First-principles data

r2SCAN+rVV10 with HSE06 band edges gives MAX-phase Ti$_{2}$GaN(0001)/cubic BP(110) (remark: this method failed a lab check: a barrier's change between two metals on one substrate) an n-SBH of 1.13 eV and a p-SBH of 0.82 eV.